At the DFT (r2SCAN) level, the (0 1 0) surface of N4Na2O12Pd (P21/c, no. 14) (top layer a half layer of O, then N, 2 O, a half layer of O, O, N, Na, O, Pd, O, Na, N, O, 2 O, 2 O, N, N, 2 O, 2 O and O) shows a surface energy of 0.26 J/m2.